| crystal | space group | case | method | remark | result |
|---|---|---|---|---|---|
| Y-doped wurtzite AlN with Y on 33.3% of cation sites | - | biaxially strained (+3%) (0001) film, single Al32Y16N48 SQS, coherent polarization reversal through the layered hexagonal phase | r²SCAN+rVV10 | this method missed its lab check; real films switch at far lower fields | ideal coercive field from the steepest point of the switching energy profile, forward 19.8 MV/cm; intrinsic coercive field for backward switching, from the steepest slope of the energy path 20.2 MV/cm |
| amorphous In-Ga-Zn oxide (In:Ga:Zn = 2:1:3) | - | O atom (of a hydroxyl; neighbours Zn at 2.01 Å (which has 5 O), Zn at 2.01 Å (4 O), Zn at 2.02 Å (4 O); H at 0.971 Å; 0.97 Å from the defect) at interstitial H (charge +1; as a hydroxyl; nearest metals Zn at 2.2 Å, Zn at 2.4 Å, Zn at 2.4 Å, Zn at 2.5 Å and Zn at 3.2 Å) | r²SCAN with half a core hole | such values missed their lab check; a learned potential made the glass; includes a lasting rearrangement of the glass | O K-edge XAS onset shift vs. the same atom in the defect-free structure 1.99 eV; ΔE_centroid (O K-edge XAS, relative to the same atom without the defect) 1.18 eV |
| wurtzite GaN | - | Si replacing Ga paired with Li replacing Ga, charge 0, Cs symmetry, local vibrational mode: the 6th highest of 11, in a phonon gap | r2SCAN | - | fraction of the mode's kinetic energy localized on the defect's Li atom 0.32; fraction of the mode's kinetic energy localized on the defect's Si atom 0.15; KE(N)/KE(mode) for N at 1.97 Å from defect Li (higher ratio of 2 such atoms) 0.09; KE(N)/KE(mode) for N at 1.97 Å from defect Li (lower ratio of 2 such atoms) 0.08; modal KE fraction (N neighbour, 1.73 Å from defect Si) 0.07; highest single-atom kinetic energy fraction of the mode among 3 N neighbors at 1.79 Å from the defect Si atom 0.03 |
| the aqueous cleavage of the Si-O bond of Si(OSiH3)F2-OSiH3 (a cluster model of SiO2) by F⁻ | - | 2 further explicit waters, etchant at 1 mol/L, a second alternative to the lowest path found, associative path | ωB97M-V/C-PCM//B3LYP-D4 | this method missed its lab check; rough, as a constrained structure stands in for a saddle | maximum Gibbs energy rise from the reactants or any minimum to a later transition state at 25 °C 65.1 kJ mol⁻¹ |
| HfO2 | Pca21 | Sc on Hf's site next to Ti on Hf's site, charge 0, spin 1/2, about C1 symmetry | r²SCAN on HSE06 geometries | a lower, rearranged state exists; the electron may be partly the host's own | total spin population on the Hf atoms -0.02 electrons; total spin population on the O atoms 1.06 electrons; total spin population on the Sc atoms -0.01 electrons; total spin population on the Ti atoms -0.04 electrons |
| aqueous cleavage of the Ge-Ge bond of Ge(OH)2-Ge on an edge of a ten-atom cage cut from germanium and capped with H, as on a (100) face (a cluster model of germanium) by OH⁻ | - | 1 M etchant, 3 more waters treated explicitly, associative channel | ωB97M-V/SMD//B3LYP-D4 | this method missed its lab check; ωB97M-V's barriers for Ge and SiGe are far above those from measured etch rates | gas-phase electronic contribution to the activation free energy at 25 °C -67.8 kJ mol⁻¹; implicit-solvent correction to the activation free energy at 25 °C 82.3 kJ mol⁻¹; ZPE contribution to ΔG‡ at 25 °C 1.2 kJ mol⁻¹; thermal enthalpy term in the activation free energy at 25 °C -2.5 kJ mol⁻¹; entropic contribution (−TΔS‡) to the Gibbs free energy of activation at 25 °C 62.8 kJ mol⁻¹ |
| rhombohedral Bi2Te3 | R-3m, No. 166 | Co replacing Bi, under the most favourable growth conditions for the dopant, Δμ_Co = 0 eV and Δμ_Bi = -0.21 eV relative to the elemental phases | r²SCAN+rVV10 with HSE06 band edges | not checked against measurements | defect formation energy of the 0 charge state for E_F at the valence band edge 1.38 eV; defect formation energy of the -1 charge state for E_F at the valence band edge 1.59 eV; defect formation energy of the -2 charge state for E_F at the valence band edge 2.30 eV; defect formation enthalpy with the Fermi energy at midgap 1.17 eV |
| β-Si3N4 | P63/m, No. 176 | Si-on-N antisite defect paired with Mg replacing Si, 3-fold Si-coordinated N site, mean distance 1.73 Å, total magnetic moment 1 μB for q = 0 and 0 μB for q = -1, metastable configuration for q = -1 | HISS | - | ΔQ (0/-1) 1.73 amu^½ Å; maximum atomic displacement between charge states 0 and -1 0.25 angstrom |